First-principles data

| compound | space group | theory | remark | result |
|---|---|---|---|---|
| lead zirconate | P2$_1$/m, #11 | GGA-PBEsol | - | highest zone-centre vibration of the computed cell 640.4 cm⁻¹ |
| SrHg2Al2 | I4/mmm | r²SCAN | - | volume 23 Å³ per atom |
| TlIn$_3$H$_4$Se$_4$ | P1, #1 | HSE06+D3(BJ) | - | energy of formation -0.3 eV per atom |
| Sn$_3$HgSeTe$_3$ | Amm2, #38 | DFT-LDA | - | computed band gap 0.0 eV |
| MnGaGe | P4/nmm, #129 | r²SCAN | - | volume 16 Å³ per atom |
| Li2MgGeSe4 | I-4 | GAM | doubtful: it includes the strain energy of another functional's geometry | energy of formation -0.7 eV per atom |
| SrMn2Bi2 | P-3m1 | HSE | not the ground state | lowest optical phonon at the zone centre (negative if imaginary) 48.40 cm⁻¹ |
| Zr$_3$NiAuCuAl$_3$ | P-6, #174 | EAM (force field) | - | elastic constant C44 38.99 GPa; Poisson's ratio (Hill average) 0.430; longitudinal speed of sound in a polycrystal 4.307 km/s; transverse speed of sound in a polycrystal 1.510 km/s; elastic Debye temperature 196.0 K |